Simulation summary

Formula; Symmetry; Case; Theory; Remark; Result
TaYGe; I4/mmm, No. 139; point defect Hf_Ta, 1 of 10 replaced; r²SCAN+SOC; -; DOS within ~0.4 eV of E_F 0.828 states/eV per atom
Zr3S5Te; P31m, No. 157; free-standing 2D crystal, layer number N = 1; DFT-LDA; doubtful: it includes the strain energy of another functional's geometry; formation energy -1.50 eV atom⁻¹
rock-salt KBr; Fm-3m; (001) surface, 19.7 Å film; DFT-LDA; doubtful: it includes the strain energy of another functional's geometry; surface energy σ 0.17 J m-2
Mg4In5Ga; P4/mmm; -; PET-OMat-S (machine-learned potential); -; "Hill shear modulus 4.78 GPa; Hill Young's modulus E_H 13.75 GPa; C11 49.03 GPa; C12 29.83 GPa; C13 34.13 GPa; C33 46.29 GPa"